Calculated properties

film of 6H SiC (0001)A on BP (111)B; r2SCAN+rVV10; separation work: 5.60 J/m^2; shortest film–substrate distance: 1.83 Å; interface dipole barrier: -1.12 eV